First-principles data

Task: estimate the B3LYP-D4/C-PCM with no outer waters result for aqueous [Au(C3H4N2)(H2O)]⁺ (linear, singlet, ligand bound by 1 ring N, protonated at ring N; ligand, in any protonation state: pyrazole).
Answer: bond length d(Au–N) to the ligand's ring donor atom 2.007 angstrom and Au–O distance to the aqua ligand 2.082 angstrom

Q: What does B3LYP-D4/C-PCM with no outer waters give for aqueous [Au(C6H5N3)(OH)(H2O)2]²⁺ (square planar, singlet, ligand bound by 1 ring N, protonated at ring N; ligand, in any protonation state: benzotriazole)?
A: The bond length d(Au–N) to the ligand's ring donor atom is 1.986 angstrom, the Au–O distance to the hydroxido ligand is 1.942 angstrom, the shortest Au–OH2 bond length is 2.053 angstrom and the greatest gold–oxygen bond length to an aqua ligand is 2.078 angstrom.

Task: estimate the B3LYP-D4/C-PCM with no outer waters result for aqueous-phase [Au(C3H4N2)(OH)(H2O)2]2+ (square planar, singlet, ligand bound by 1 ring N, protonated at ring N; ligand, in any protonation state: pyrazole).
Answer: bond length d(Au–N) to the ligand's ring donor atom 1.990 angstrom, Au–O distance to the hydroxido ligand 1.948 angstrom, shortest Au–OH2 bond length 2.047 angstrom and greatest gold–oxygen bond length to an aqua ligand 2.078 angstrom